{"compound": "amorphous Ga-Zn oxide (Ga:Zn = 5:1)", "system": "Ga atom (bonded to 4 O at 1.80 to 1.92 Å), defect-free, quenched sample 5", "method": "r2SCAN meta-GGA", "remark": "such values missed their lab check; a learned potential made the glass", "⁷¹Ga quadrupole coupling C_Q (eQV_zz/h) [MHz]": 18.5, "EFG asymmetry parameter η": 0.81}
{"compound": "amorphous In-Ga oxide (In:Ga = 1:5)", "system": "Ga atom (bonded to 4 O at 1.83 to 1.97 Å), defect-free, quenched sample 7", "method": "r2SCAN meta-GGA", "remark": "such values missed their lab check; a learned potential made the glass; the sign means little, as η is near 1", "⁷¹Ga quadrupole coupling C_Q (eQV_zz/h) [MHz]": 12.9, "EFG asymmetry parameter η": 0.93}
{"compound": "a-InGaO (In:Ga = 1:2)", "system": "Ga atom (bonded to 4 O at 1.84 to 1.88 Å), defect-free, quenched sample 6", "method": "HSE06 on r²SCAN geometries", "remark": "such values missed their lab check; a learned potential made the glass", "⁷¹Ga quadrupole coupling C_Q (eQV_zz/h) [MHz]": -19.0}
{"compound": "a-Ga2O3", "system": "Ga atom (bonded to 4 O; 3.27 Å from the defect) at an O vacancy holding one H (charge +1; as H on metal; the missing O was bonded to 3 Ga; nearest metals Ga at 2.0 Å, Ga at 2.0 Å, Ga at 2.2 Å, Ga at 3.1 Å and Ga at 3.3 Å)", "method": "LAK on r²SCAN geometries", "remark": "such values missed their lab check; a learned potential made the glass", "⁷¹Ga quadrupole coupling C_Q (eQV_zz/h) [MHz]": 16.7}
{"compound": "a-GaZnO (Ga:Zn = 2:1)", "system": "Ga atom (bonded to 4 O at 1.79 to 1.99 Å), defect-free, quenched sample 3", "method": "r2SCAN meta-GGA", "remark": "such values missed their lab check; a learned potential made the glass; the sign means little, as η is near 1", "⁷¹Ga quadrupole coupling C_Q (eQV_zz/h) [MHz]": 20.4, "EFG asymmetry parameter η": 0.90}
{"compound": "amorphous mixed oxide of indium, gallium and zinc in the atomic proportions 2:3:1", "system": "Ga atom (bonded to 4 O at 1.84 to 1.91 Å), defect-free, quenched sample 4", "method": "r2SCAN meta-GGA", "remark": "such values missed their lab check; a learned potential made the glass", "⁷¹Ga quadrupole coupling C_Q (eQV_zz/h) [MHz]": 12.2, "EFG asymmetry parameter η": 0.88}
{"compound": "amorphous In-Ga-Zn oxide (In:Ga:Zn = 1:4:1)", "system": "Ga atom (bonded to 4 O at 1.81 to 1.94 Å), defect-free, quenched sample 4", "method": "HSE06 on r²SCAN geometries", "remark": "such values missed their lab check; a learned potential made the glass", "⁷¹Ga quadrupole coupling C_Q (eQV_zz/h) [MHz]": 20.0}
{"compound": "amorphous mixed oxide of indium, gallium and zinc in the atomic proportions 1:2:1", "system": "Ga atom (bonded to 4 O; 3.90 Å from the defect) at an O vacancy holding one H (charge -1; as H on metal; the missing O was bonded to 1 In and 2 Ga; nearest metals Ga at 1.9 Å, Ga at 1.9 Å, Zn at 3.0 Å, Ga at 3.1 Å and Ga at 3.2 Å)", "method": "r2SCAN meta-GGA", "remark": "such values missed their lab check; a learned potential made the glass; it may ionize in a larger cell; metals trap two of the electrons, and in HSE06 such forms are almost never as stable as charge +1; includes a lasting rearrangement of the glass", "⁷¹Ga quadrupole coupling C_Q (eQV_zz/h) [MHz]": 11.5, "EFG asymmetry parameter η": 0.58}
{"compound": "amorphous mixed oxide of indium, gallium and zinc in the atomic proportions 3:2:1", "system": "Ga atom (bonded to 4 O; 3.90 Å from the defect) at interstitial H (charge -1; as H on metal; nearest metals In at 1.8 Å, In at 2.2 Å, Zn at 2.8 Å, In at 3.2 Å and Ga at 3.4 Å)", "method": "r2SCAN meta-GGA", "remark": "such values missed their lab check; a learned potential made the glass; usually not the lowest form at this charge", "⁷¹Ga quadrupole coupling C_Q (eQV_zz/h) [MHz]": 7.5, "EFG asymmetry parameter η": 0.71}